Simulation summary

Compound & Space group & System & Method & E$_{surf}$ [J m⁻²] \\
\hline
Cr$_2$SiB$_2$ & No. 65 & (111) slab, NM calculation & DFT (r2SCAN) & 2.27 \\
cubic spinel ZnAl$_2$S$_4$ & - & (111) slab & DFT (r2SCAN) & 0.72 \\
MnO(SeO$_4$) & No. 15 & (11$\bar{1}$) slab & DFT (r2SCAN) & 0.44 \\
CuZr2S4 & Fd-3m & (311) surface & r2SCAN+rVV10 & 1.00 \\
Ta2Si & Pnma & (001) surface & DFT (r2SCAN) & 2.64 \\
Sr$_6$Bi$_3$O (strontium bismuth oxide) & No. 36 & (111) slab & r2SCAN+rVV10 & 0.53 \\
Hf$_3$Si (hafnium silicide) & No. 63 & (010) slab & DFT (r2SCAN) & 1.90 \\
LuMn6AlGe5 & P-6m2 & (11-20) surface & DFT (r2SCAN) & 1.41 \\
SnTe$_2$ (tin telluride) & No. 164 & (0001) slab & r2SCAN+rVV10 & 0.16 \\
NaP4N7 & C2/c & (001) surface & DFT (r2SCAN) & 1.42 \\
CsAgThS$_3$ (cesium silver thorium sulfide) & No. 63 & (130) slab & r2SCAN+rVV10 & 0.56 \\
Y6Se2S & P21/c & (10-4) surface & DFT (r2SCAN) & 0.83 \\
HgSn2As2 & R-3m & (0001) surface & r2SCAN+rVV10 & 0.33 \\
Hf$_2$GaN (hafnium gallium nitride) & No. 194 & (10$\bar{1}$2) slab & DFT (r2SCAN) & 1.92 \\
CuScSe2 & C2/m & (100) surface & DFT (r2SCAN) & 0.33 \\
Mn$_2$GaGe (manganese gallium germanide) & No. 4 & (102) slab & DFT (r2SCAN) & 1.09 \\
MgNiP (magnesium nickel phosphide) & No. 62 & (101) slab, NM calculation & DFT (r2SCAN) & 1.07 \\
Gd$_3$MgO (gadolinium magnesium oxide) & No. 221 & (111) slab & DFT (r2SCAN) & 0.90 \\
Hg4In3 & P-1 & (111) surface & DFT (r2SCAN) & 0.29 \\
spinel MgRh$_2$O$_4$ & No. 227 & (100) slab & DFT (r2SCAN) & 1.66 \\
MgHgZn2O4 & I-42m & (110) surface & DFT (r2SCAN) & 0.95 \\
Ti-Cd compound Ti$_4$Cd$_3$ & No. 139 & (105) slab & DFT (r2SCAN) & 1.56 \\
Cu2B2SeS3 & C2 & (210) surface & DFT (r2SCAN) & 0.44 \\
MgZn2O3 & Cmc21 & (310) surface & DFT (r2SCAN) & 1.24 \\